According to DFT-r2SCAN, ZnCo4La (P-6m2) has a dNN(Co–Co) of 2.45 angstrom, a distance between the nearest cobalt and zinc atoms of 2.49 angstrom and a distance between the nearest lanthanum and cobalt atoms of 2.95 angstrom.
According to DFT-r2SCAN, ZnMg2Se2S (Cmc2_1) has a distance between the nearest zinc and sulfur atoms of 2.34 angstrom, a distance between the nearest magnesium and sulfur atoms of 2.46 angstrom and a distance between the nearest zinc and selenium atoms of 2.46 angstrom.
According to DFT-r2SCAN, chalcopyrite magnesium silicon phosphide has a distance between the nearest silicon and phosphorus atoms of 2.25 angstrom and a distance between the nearest magnesium and phosphorus atoms of 2.54 angstrom.
According to DFT-r2SCAN, Sr2CuO3 (distrontium cuprate) (Immm) has a distance between the nearest copper and oxygen atoms of 1.95 angstrom and a distance between the nearest strontium and oxygen atoms of 2.51 angstrom.
At the r2SCAN+rVV10 level, monoclinic Cr3Te4 shows a distance between the nearest chromium and tellurium atoms of 2.71 angstrom.
At the DFT-r2SCAN level, YHf2N3 (P-3m1) shows a distance between the nearest hafnium and nitrogen atoms of 2.24 angstrom and a distance between the nearest yttrium and nitrogen atoms of 2.42 angstrom.
At the DFT-r2SCAN level, GaY3S6 (Cmc2_1) shows a distance between the nearest gallium and sulfur atoms of 2.26 angstrom and a distance between the nearest yttrium and sulfur atoms of 2.67 angstrom.
At the r2SCAN+U level, Mo7La7O30 (R-3) shows a distance between the nearest molybdenum and oxygen atoms of 1.78 angstrom and a distance between the nearest lanthanum and oxygen atoms of 2.45 angstrom.
According to r2SCAN+U+rVV10, MnCuCl4 (P2/m) has a distance between the nearest copper and chlorine atoms of 2.34 angstrom and a distance between the nearest manganese and chlorine atoms of 2.46 angstrom.
According to r2SCAN+rVV10, InSb2Te4 (R-3m) has a distance between the nearest antimony and tellurium atoms of 3.01 angstrom and a distance between the nearest indium and tellurium atoms of 3.07 angstrom.
At the r2SCAN+U+rVV10 level, IrCrCl6 (C2) shows a distance between the nearest chromium and chlorine atoms of 2.35 angstrom and a distance between the nearest iridium and chlorine atoms of 2.35 angstrom.
According to r2SCAN+rVV10, Sr3Pd (Cmcm) has a distance between the nearest strontium and palladium atoms of 3.07 angstrom.
At the DFT-r2SCAN level, Ni5O6 (C2/m) shows a distance between the nearest nickel and oxygen atoms of 1.87 angstrom.
According to r2SCAN+rVV10, PtSrBa (C2/m) has a distance between the nearest strontium and platinum atoms of 3.01 angstrom and a distance between the nearest barium and platinum atoms of 3.08 angstrom.
According to r2SCAN+U, spinel zinc chromite has a distance between the nearest zinc and oxygen atoms of 1.96 angstrom and a distance between the nearest chromium and oxygen atoms of 1.99 angstrom.
According to DFT-r2SCAN, Sr3P14 (P2_1/c) has a dNN(P–P) of 2.15 angstrom and a distance between the nearest strontium and phosphorus atoms of 3.16 angstrom.
According to DFT-r2SCAN, CoScC2 (P4/nmm) has a dNN(C–C) of 1.41 angstrom, a distance between the nearest cobalt and carbon atoms of 1.99 angstrom and a distance between the nearest scandium and carbon atoms of 2.20 angstrom.
According to r2SCAN+rVV10, CdInICl2 (P21/m) has a distance between the nearest cadmium and chlorine atoms of 2.46 angstrom, a distance between the nearest cadmium and iodine atoms of 2.81 angstrom and a distance between the nearest indium and chlorine atoms of 3.11 angstrom.
At the DFT-r2SCAN level, ZnPtSc (Cmcm) shows a dNN(Zn–Zn) of 2.62 angstrom, a distance between the nearest platinum and zinc atoms of 2.65 angstrom and a distance between the nearest scandium and platinum atoms of 2.75 angstrom.
At the DFT-r2SCAN level, sillenite Bi12GeO20 shows a distance between the nearest germanium and oxygen atoms of 1.77 angstrom and a distance between the nearest bismuth and oxygen atoms of 2.08 angstrom.
At the DFT-r2SCAN level, GaVO4 (gallium vanadate) (C2/m) shows a distance between the nearest vanadium and oxygen atoms of 1.64 angstrom and a distance between the nearest gallium and oxygen atoms of 1.88 angstrom.
According to DFT-r2SCAN, hexagonal zirconium monophosphide has a distance between the nearest zirconium and phosphorus atoms of 2.59 angstrom.
At the r2SCAN+rVV10 level, tsumoite (bismuth monotelluride) shows a dNN(Bi–Bi) of 3.04 angstrom and a distance between the nearest bismuth and tellurium atoms of 3.06 angstrom.
At the r2SCAN+rVV10 level, SeO2 (selenium dioxide) (P4_2/mbc) shows a distance between the nearest selenium and oxygen atoms of 1.63 angstrom.